lead zinc sulfide (Pb$_{5}$ZnS$_{6}$) (space group #164) (constrained to the Pb$_{5}$CdS$_{6}$ lattice) was studied in WC, where its computed band gap E$_{g}$ equals 0.3 eV. corundum-type iridium sesquioxide was studied in HSE06, where its computed band gap E$_{g}$ equals 2.6 eV. thallium metal (Tl) (space group #194) was studied in r2SCAN, where its computed band gap E$_{g}$ equals 0.0 eV. Experiment gives it a band gap of 0 eV (a metal, no gap). Ag$_{2}$GaBSe$_{4}$ (space group #82) was studied in HSEsol, where its computed band gap E$_{g}$ equals 1.8 eV. PdNb2S4Se2 (space group C2/m) (+0.5% uniaxial strain along [010]) was studied in OFR2, where its computed band gap E$_{g}$ equals 0.0 eV. VGeO$_{4}$ (space group #82) (uniaxial strain ∥ [001]: -2%) was studied in HSE06, where its computed band gap E$_{g}$ equals 2.7 eV. Within HSE06, Rb3YCl6 (space group R-3) (on the lattice of Rb3LaCl6) is found to have a computed band gap E$_{g}$ of 6.3 eV. Ga$_{5}$N$_{2}$As$_{3}$ (space group #160) was studied in vdW-DF-cx, where its computed band gap E$_{g}$ equals 0.0 eV. intermetallic YZr$_{2}$Al$_{6}$ (space group #191) was studied in PBEsol, where its computed band gap E$_{g}$ equals 0.0 eV. Within HSE06, radium sulfide (RaS$_{2}$) (space group #15) is found to have a computed band gap E$_{g}$ of 2.9 eV. Within optB88-vdW, zinc-blende ZnSe (0.5 GPa) is found to have a computed band gap E$_{g}$ of 1.1 eV. Experimentally, ZnSe (F-43m) at ambient pressure has a band gap of 2.8 eV (bulk). Ga$_{3}$AsSb$_{2}$ (space group #156) (8 GPa) was studied in r2SCAN (remark: doubtful: the gap is so narrow that the bands may be crossed or inverted), where its computed band gap E$_{g}$ equals 0.0 eV. intermetallic LaCo$_{2}$Al (space group #166) was studied in HSE12s, where its computed band gap E$_{g}$ equals 0.0 eV. Within B3LYP, B$_{4}$PAsSb$_{2}$ (space group #38) ((010) biaxial strain, ε = +1.5%) is found to have a computed band gap E$_{g}$ of 1.9 eV. Within HSE06, intermetallic Ni$_{2}$Sn (space group #129) is found to have a computed band gap E$_{g}$ of 0.0 eV. Within B1WC, yttrium silver zirconium telluride (Y$_{3}$Ag$_{3}$ZrTe$_{8}$) (space group #166) (constrained to the Y$_{3}$In$_{3}$ZrTe$_{8}$ lattice) is found to have a computed band gap E$_{g}$ of 1.0 eV.